crystal, space group, system, experimental value, theory, remark, result
Li10Mg3Zn7N10, P-4m2, (102) surface, -, r²SCAN, may be polar, specific surface energy 1.2 J m-2
ordered InAs0.125P0.875, Pm, -, -, HSE06 with spin-orbit coupling, -, calculated bandgap energy 1.2 eV
Co1 Na1 Ni2 O6, C2/m, -, -, r2SCAN+U+rVV10, -, ρ 4.46 g/cm³; energy relative to competing phases 6 meV atom⁻¹
Hf3 Pd3 Sb4, I-43d, -, -, r²SCAN, -, B0 128 GPa
Cd5 Ga6 O14, Cmc21, -, -, HSE, -, calculated bandgap energy 2.8 eV
monoclinic LaS2, -, -, -, r2SCAN+rVV10, -, calculated bandgap energy 0.8 eV
ThHf7C8, Fm-3m, -, -, LDA, -, rigidity modulus 170 GPa; Young's modulus (Y) 413 GPa
B8 Hf5 Pb2, P-6m2, -, -, r²SCAN, -, heat of formation -0.8 eV atom⁻¹
Cu2ZnSiSe4, I-4, interstitial H, -, "r2SCAN, against HSE06's band edges", -, donor depth below Ec 1.03 eV; acceptor level above the VBM 0.89 eV; distance of the deepest charge transition level from the closer band edge 0.89 eV; H⁺ interstitial formation energy at the valence band edge 1.09 eV
B3 La1 O6(10-14) surface, R-3c, -, -, r2SCAN+rVV10, -, E_vac − E_VBM 7.4 eV
O4 Ti1 W1, P21/c, -, -, r²SCAN, -, cell volume per atom 11 Å³/atom
As2 O5, C2/c, -, -, HSE, -, calculated bandgap energy 3.9 eV
As1 Er1 Pd1, F-43m, -, -, HSE, 4f levels left out, calculated bandgap energy 0.5 eV
Ag2 Au1 In3 O6(31-1) surface, C2/m, -, -, r2SCAN+rVV10, -, E_vac − E_VBM 5.5 eV
Au18Al17AsS36, P-3m1, -, -, B3LYP, -, heat of formation -0.9 eV atom⁻¹
Al1 Zr3, I4/mmm, -, -, r²SCAN, -, net magnetization 0.0 μB per atom
Ni1 Te2, Pnnm, -, Ni1 Te2 (P-3m1): density = 7.72 g/cm³ (directly measured), r²SCAN, -, ρ 7.63 g/cm³; energy relative to competing phases 67 meV atom⁻¹; total DOS at the Fermi energy 0.57 per eV per atom
HgIn2(P2S6)2, P2, -, -, "the study of doping limits (r2SCAN+rVV10, against HSE06's band edges)", -, n-type doping limit below the CBM 0.53 eV
Mg2 O4 Pb1, P4122, -, -, r²SCAN, -, heat of formation -2.1 eV atom⁻¹
AlW2O6, P42/mnm, (210) surface, -, r²SCAN, -, specific surface energy 1.6 J m-2
Ba1 Ga3 Ni5, P-6m2, -, -, r²SCAN, -, net magnetization 0.0 μB per atom
Al7 Cu2 Fe1(102) surface, P4/mnc, NSP calculation, -, r²SCAN, -, specific surface energy 1.6 J m-2
GdFeO3-type BiRhO3, -, -, -, HSE, -, heat of formation -1.0 eV atom⁻¹
LuUO4, I41/amd, (111) surface, -, r²SCAN, -, specific surface energy 0.8 J m-2